Simulation summary

Compound & Space group & System & Functional & Result \\
\hline
trigonal YLa2O3 & P-3m1, no. 164 & (0001)-plane biaxial strain: +2.4% & HSE & density of electronic states g(E) within roughly 0.2 eV on either side of the Fermi level 0.379 states/eV per atom; strain energy E_s 9.077 meV atom⁻¹; ⟨σ_∥⟩ (tension positive) 4.111 GPa \\
rhombohedral copper aluminum ditelluride & R3m, no. 160 & uniaxial strain ε = +4.5% along [1-100] & r²SCAN & density of electronic states g(E) within roughly 0.2 eV on either side of the Fermi level 0.081 states/eV per atom; strain energy E_s 11.13 meV atom⁻¹; σ (uniaxial, tension positive) 2.908 GPa \\